Computed values

1. FePd3 in Pmmn: r2SCAN D_calc 10.83 g cm⁻³, formation energy ΔEcp relative to the most competing phases 12 meV atom⁻¹, cohesive energy per atom 4.39 eV atom⁻¹, DOS(EF) 0.42 per eV per atom
2. ZrI2 in P63/mmc: HSE06 computed minimum direct band gap 1.62 eV; vs experimental value: ZrI2 (α (β-MoTe2 type), P21/m): band gap = 0.1 eV (approximate, electrical)